DFT results

crystal, space group, case, theory, remark, result
Mo3Pt, Pm-3n, on the lattice of Nb3Pt, DFT (PBEsol), "doubtful: the average over energy may be far from the value at the Fermi level itself, and can even change the other way", density of states within about 0.2 eV of the Fermi level 1.208 states/eV per atom
MgLaAuGa, F-43m, -, MS-PBEl, doubtful, density of states within about 0.2 eV of the Fermi level 0.439 states/eV per atom
TaRu5Si4, P4/mmm, at 4 GPa, AM05+SOC, -, density of states within about 0.2 eV of the Fermi level 0.364 states/eV per atom
D023 Pd3In, -, uniaxially strained by +2% along [001], LDA+SOC, -, density of states within about 0.2 eV of the Fermi level 0.465 states/eV per atom
CaCo3ZnAl, P2/m, -, DFT (r2SCAN), -, density of states within about 0.2 eV of the Fermi level 0.656 states/eV per atom; spin polarisation near the Fermi level -28.43 %; largest spin moment on one atom 1.720 μB
Ba4PtP, P2/m, "(010) biaxial strain, ε = +1%", DFT (r2SCAN), -, density of states within about 0.2 eV of the Fermi level 0.628 states/eV per atom
Ni3Sn, P6_3/mmc, "(10-10) biaxial strain, ε = +1.6%", MS0, -, "density of states within about 0.2 eV of the Fermi level 0.699 states/eV per atom; energy relative to the unstrained cell 6.527 meV/atom; mean in-plane stress, positive in tension 5.184 GPa"
TiNb2CN2, P-3m1, -, hybrid DFT (HSE06), -, density of states within about 0.2 eV of the Fermi level 0.361 states/eV per atom; shear modulus (Hill average) 205.0 GPa; Young's modulus (Hill average) 506.7 GPa; elastic constant C11 588.0 GPa; elastic constant C12 166.5 GPa; elastic constant C13 206.1 GPa
TiPtHg, P4/nmm, applied [100]–[001] shear of +3.6%, DFT-LDA, -, density of states within about 0.2 eV of the Fermi level 0.890 states/eV per atom; energy relative to the unstrained cell 4.932 meV/atom; shear stress 2.653 GPa
CuAl2-type In2Cu, -, applied [001]–[100] shear of +4.5%, hybrid DFT (HSE06), -, density of states within about 0.2 eV of the Fermi level 0.275 states/eV per atom; energy relative to the unstrained cell 3.601 meV/atom; shear stress 0.999 GPa
Ga4AlN2As3, R3m, +1% biaxial strain in the (0001) plane, optB86b-vdW, -, density of states within about 0.2 eV of the Fermi level 0.108 states/eV per atom
CaLaGa4, Imm2, -, r²SCAN+SOC, -, density of states within about 0.2 eV of the Fermi level 0.433 states/eV per atom
Ca2Au2PSb, P3m1, at 2 GPa, vdW-DF-cx, -, density of states within about 0.2 eV of the Fermi level 0.148 states/eV per atom
Ni2GaGe, P6_3/mmc, -, DFT-LDA, -, density of states within about 0.2 eV of the Fermi level 0.312 states/eV per atom
TiTa4Mo, C2/m, +1.5% uniaxial strain along [100], hybrid DFT (HSE06), -, "density of states within about 0.2 eV of the Fermi level 0.925 states/eV per atom; energy relative to the unstrained cell 2.367 meV/atom; uniaxial stress, positive in tension 2.921 GPa"
SrPtGa, P-6m2, -, WC, -, density of states within about 0.2 eV of the Fermi level 0.583 states/eV per atom; mean Fermi velocity 5.552 10⁵ m/s
AlRh2Si, P4/mmm, -, optPBE-vdW, -, density of states within about 0.2 eV of the Fermi level 0.346 states/eV per atom; mean Fermi velocity 5.558 10⁵ m/s
Zr3Sb, Pm-3m, lattice fixed to that of Ti3Sb, rSCAN, -, density of states within about 0.2 eV of the Fermi level 1.188 states/eV per atom; mean Fermi velocity 3.941 10⁵ m/s
Ir4NiSi2, R-3m, "(0001) biaxial strain, ε = +4.5%", rev-vdW-DF2, -, density of states within about 0.2 eV of the Fermi level 0.667 states/eV per atom
TiWCoCu, Pmmm, -, DFT (PBEsol), -, density of states within about 0.2 eV of the Fermi level 0.879 states/eV per atom; mean Fermi velocity 3.800 10⁵ m/s; shear modulus (Hill average) 79.25 GPa; Young's modulus (Hill average) 212.2 GPa; Poisson's ratio (Hill average) 0.339; longitudinal speed of sound in a polycrystal 5.354 km/s
MgRh3B, Pm-3m, -, hybrid DFT (HSE06), -, density of states within about 0.2 eV of the Fermi level 0.483 states/eV per atom
RhAg4, I4/m, -, MS0, -, density of states within about 0.2 eV of the Fermi level 0.486 states/eV per atom
Al4N3P, P3m1, at 9 GPa, OFR2, -, density of states within about 0.2 eV of the Fermi level 0.053 states/eV per atom
MnPd2Pb, Fm-3m, -, DFT (PBEsol), -, density of states within about 0.2 eV of the Fermi level 0.488 states/eV per atom; mean Fermi velocity 6.188 10⁵ m/s; spin polarisation near the Fermi level -8.58 %; largest spin moment on one atom 4.026 μB
LaCeIr2Ga6, Amm2, -, PBEsol+SOC, -, density of states within about 0.2 eV of the Fermi level 1.248 states/eV per atom
In4NP3, R3m, -, HSEsol, "doubtful: the average over energy may be far from the value at the Fermi level itself, and can even change the other way", density of states within about 0.2 eV of the Fermi level 0.032 states/eV per atom
Al2Pd3Zn, P4/mmm, -, DFT (PBEsol), -, density of states within about 0.2 eV of the Fermi level 0.337 states/eV per atom; shear modulus (Hill average) 54.49 GPa; Young's modulus (Hill average) 147.5 GPa; elastic constant C11 203.4 GPa; elastic constant C12 151.8 GPa; elastic constant C13 150.3 GPa
LaInSi, Pmmm, -, hybrid DFT (HSE06), -, density of states within about 0.2 eV of the Fermi level 0.235 states/eV per atom
ordered Ti0.5Hf0.5C, R-3m, lattice fixed to that of TiVC2, LAK, -, density of states within about 0.2 eV of the Fermi level 0.113 states/eV per atom
TaPt2, I4/mmm, -, HSE12s, -, density of states within about 0.2 eV of the Fermi level 0.305 states/eV per atom; mean Fermi velocity 6.471 10⁵ m/s
Ag3H2F, Immm, at 1.5 GPa, r²SCAN+SOC, -, density of states within about 0.2 eV of the Fermi level 0.071 states/eV per atom
Y2Pt6B, Fm-3m, -, hybrid DFT (HSE06), -, density of states within about 0.2 eV of the Fermi level 0.605 states/eV per atom